Calculated properties

crystal & space group & system & theory & remark & result \\
\hline
amorphous HfO2 with 6.7 OH per nm² & - & reaction Ru(tmm)(CO)3 → Ru(tmm)(CO)2* + CO (Ru(tmm)(CO)3 = tricarbonyl(trimethylenemethane)ruthenium) at a full inhibitor layer of 3-hexyne (bound by hexyne + H* → C6H11*; 2.5 per nm²), less one molecule per cell,, 1.19 nm² cell, gas at 10 Pa & transition-state theory on optB88-vdW//r2SCAN+rVV10 & not checked against measurements; one patch of a glass that a learned potential made; with estimated vibrations & Arrhenius activation energy of the surface reaction starting from the adsorbed state at 250 °C 1.98 eV; log k (base 10, k in s⁻¹) for the surface reaction from the adsorbed state at 250 °C -5.9; log10 of the back-reaction rate constant in s⁻¹ at 250 °C 11.4; log10 of the fraction of impinging molecules that react at 250 °C -14.8 \\
YMoC2 & Pnma & r2SCAN structure, axes b < a < c & LAK & - & Fermi velocity averaged over the Fermi surface 4.50 ×10⁵ m/s \\